| Formula | Symmetry | Functional | Result |
|---|---|---|---|
| Al2Te5 | I4/m | r2SCAN+rVV10 | elastic stiffness C16 -5.4 GPa |
| monoclinic RbKAgF6 | Cm | r2SCAN shifted to the HSE06 gap | n(589 nm) at 7° from c 1.77; index of refraction along b at a wavelength of 589 nm 1.86; refractive index n for 589 nm light polarised nearly normal to the b–c plane 2.04 |